Within DFT (r2SCAN), Mo2W3Al [Cm] is found to have a Mo–neighbour distance averaged over the 8 closest atoms of 2.714 Å and a W–neighbour distance averaged over the 8 closest atoms of 2.724 Å.